Simulation summary

compound; symmetry; case; method; remark; result
Cs4CaF5; I4/m; (001) surface, 9.0 Å film; r2SCAN meta-GGA; -; workfunction 1.8 eV
Zr₃CoGe₂; Pnma; -; PET-OMat-S (machine-learned potential); -; mean atomic volume 18 Å³/atom
Rb4Hg2O; C2/m; (010) surface, 10.6 Å film; BEEF-vdW; -; workfunction 2.3 eV
Ca₂ZrSnS₆(010) surface; P2₁/c; 7.0 Å thick film; PBE0@PBE; -; calculated bandgap 2.9 eV
HgO (mercuric oxide); P3₂21; Mn incorporated on the Hg sublattice, 1 in every 12 substituted; r²SCAN+rVV10; doubtful; substitutional energy -2.6 eV
La₈PdSn₂; -; (001)-oriented film, slab thickness of about 13 Å, surface indexed in the ordered cell; rMS-RPBEl; -; calculated bandgap 0.0 eV
CuI₂Cl; P2₁/m; -; r2SCAN meta-GGA; -; E_f -0.4 eV/atom
Mg₂Rh₅AlB₂; P4/mbm; Ni incorporated on the Rh sublattice (4-fold site), doped with 10% nickel; r2SCAN meta-GGA; -; density of electronic states g(E) within roughly 0.4 eV on either side of the Fermi level 0.268 states/eV per atom
ordered Cd₀.₈Hg₀.₂Se₀.₄Te₀.₆(010) surface; R3m; 4.5 Å thick film; SG4; -; valence band maximum below the vacuum level 5.3 eV
Cs₄HBr₃; Cmmm; neutral missing Br atom (site 1 of 2), 32-atom supercell, elemental reference states; MACE-MPA-0 (machine-learned potential); -; formation energy 3.9 eV
Sc₃Cu₂(101) surface; P4/mmm; 12.6 Å thick film; r²SCAN+D3(BJ)-ATM; -; workfunction 3.6 eV
ordered In₀.₃₇₅Ga₀.₃₇₅Al₀.₂₅P; P4̄; neutral antisite P on the Ga sublattice (site 2 of 2), calculated in a cell of 32 atoms; r2SCAN meta-GGA; doubtful; "total magnetization of the cell 0.222 Bohr magnetons; largest local spin magnetic moment μ_spin 0.032 Bohr magnetons"
Y₃ScO₆; Cmc2₁; neutral antisite Sc on the Y sublattice (6-fold site), 40-atom supercell, elemental reference states; SevenNet-l3i5 (machine-learned potential); -; formation energy 0.3 eV
SnZnSeTe; P6₃mc; freestanding sheet, 2L; sX-LDA; doubtful; valence band maximum below the vacuum level 6.4 eV
ZrTaC(110) surface; C2/m; 12.1 Å thick film; HSE06 hybrid DFT; -; density of electronic states g(E) within roughly 0.2 eV on either side of the Fermi level 0.507 states/eV per atom
CsMnBiCl₆(112̄0) surface; P312; 13.7 Å thick film; HISS; doubtful: it includes the strain energy of another functional's geometry; surface energy per unit area 0.2 J/m2